{"compound": "tetragonal SrGeP", "space_group": "P4/nmm, no. 129", "method": "HSE06 hybrid DFT", "frequency of the lowest Γ-point optical mode (negative values denote imaginary frequencies) [cm^-1]": 24.88}
{"compound": "cubic Ge3As4", "space_group": "I-43d, no. 220", "system": "in the unit cell of Zr3As4", "method": "r2SCAN meta-GGA", "frequency of the lowest Γ-point optical mode (negative values denote imaginary frequencies) [cm^-1]": 37.48}
{"compound": "monoclinic RbVCl6", "space_group": "C2/m, no. 12", "method": "DFT (PBEsol)", "frequency of the lowest Γ-point optical mode (negative values denote imaginary frequencies) [cm^-1]": 38.11}
{"compound": "Sn5S2Te3", "space_group": "Cm", "system": "-2% biaxial strain in the (001) plane", "method": "SevenNet-0 (machine-learned potential)", "remark": "doubtful: it relaxed to a cell whose proportions differ from the given one's by over 8%", "frequency of the lowest Γ-point optical mode (negative values denote imaginary frequencies) [cm^-1]": 25.95}
{"compound": "orthorhombic Ba2CuSe3", "space_group": "Immm, no. 71", "method": "DFT (PBEsol)", "frequency of the lowest Γ-point optical mode (negative values denote imaginary frequencies) [cm^-1]": 49.61}
{"compound": "orthorhombic V2Rh3", "space_group": "Immm, no. 71", "system": "under 8 GPa pressure", "method": "r2SCAN meta-GGA", "frequency of the lowest Γ-point optical mode (negative values denote imaginary frequencies) [cm^-1]": 97.91}
{"compound": "kesterite Cu2ZnGeTe4", "system": "(001) plane strained biaxially by -1.5%", "method": "MACE-MPA-0 (machine-learned potential)", "frequency of the lowest Γ-point optical mode (negative values denote imaginary frequencies) [cm^-1]": 52.36}
{"compound": "β-MoGe2", "space_group": "I4/mmm", "system": "+1.5% shear strain between [001] and [100]", "method": "DFT (PBEsol)", "frequency of the lowest Γ-point optical mode (negative values denote imaginary frequencies) [cm^-1]": 191.3}